LDA predicts that InGaAl2Sb2As2 [#8] (remark: doubtful: the gap is so narrow that the bands may be inverted) has an electron effective mass of 0.04 electron masses.

r2SCAN predicts that Zr4InAl [#187] has a formation energy of -0.37 eV per atom.